PET-MAD-S 1.6 (machine-learned potential) run on rhombohedral InGaMgO4 in R3m finished: lowest zone-centre optic mode frequency (negative when imaginary) = 103.7 cm^-1
PBEsol run on rhombohedral thallium(I) nitrate (TlNO3) in R3m finished: lowest zone-centre optic mode frequency (negative when imaginary) = 77.60 cm^-1, one-third of the trace of the high-frequency dielectric tensor = 3.266, zero-frequency electronic refractive index (directional average) = 1.807, double refraction (ne − no) = -0.321; vs observed: TlNO3 (orthorhombic, Pnma): refractive index = 1.817 (at 589 nm)
PBEsol run on MoRu2Ni2 in I4mm, +1.5% shear strain between [001] and [110] finished: lowest zone-centre optic mode frequency (negative when imaginary) = 114.6 cm^-1
optB88-vdW run on rhombohedral LaHI2 in R3m finished: lowest zone-centre optic mode frequency (negative when imaginary) = 72.47 cm^-1
HSE06 run on trigonal AuPbBi in P3m1, in the AuSnBi lattice finished: lowest zone-centre optic mode frequency (negative when imaginary) = 78.26 cm^-1
PBEsol run on monoclinic Y2Ni2CSi2 in C2/m, at a pressure of 1.5 GPa finished: lowest zone-centre optic mode frequency (negative when imaginary) = 131.1 cm^-1
r2SCAN run on rhombohedral CdLa2SiO6 in R-3, in the MgLa2SiO6 lattice finished: lowest zone-centre optic mode frequency (negative when imaginary) = -39.22 cm^-1, one-third of the trace of the high-frequency dielectric tensor = 4.517, zero-frequency electronic refractive index (directional average) = 2.125, double refraction (ne − no) = -0.058
HSE06 run on hexagonal zinc telluride (ZnTe) in P6422, uniaxial strain ∥ [0001]: +2.25%, transverse dimensions constant finished: lowest zone-centre optic mode frequency (negative when imaginary) = 50.37 cm^-1
HSE06+D3(BJ) run on 3R-niobium diselenide in R3m, biaxially strained by +1% in the (0001) plane finished: lowest zone-centre optic mode frequency (negative when imaginary) = 144.3 cm^-1
r2SCAN run on monoclinic BaHBrCl in Pm, at a pressure of 4 GPa finished: lowest zone-centre optic mode frequency (negative when imaginary) = 51.90 cm^-1
PBEsol run on orthorhombic In2GaN3 in Cmc21 finished: lowest zone-centre optic mode frequency (negative when imaginary) = 68.27 cm^-1, isotropic average of the lattice thermal conductivity tensor at 300 K = 52.62 W/m·K, mean phonon thermal conductivity κph at 300 K, excluding phonon-isotope scattering = 54.12 W/m·K
r2SCAN run on cubic BAs in F-43m, +2% biaxial strain in the (110) plane finished: lowest zone-centre optic mode frequency (negative when imaginary) = 661.5 cm^-1, isotropic average of the lattice thermal conductivity tensor at 300 K = 1230 W/m·K, mean phonon thermal conductivity κph at 300 K, excluding phonon-isotope scattering = 1436 W/m·K; vs observed: unstrained BAs (zincblende, F-43m): thermal conductivity = 1300 W/(m K) (single crystal, 298 K, nearly defect-free)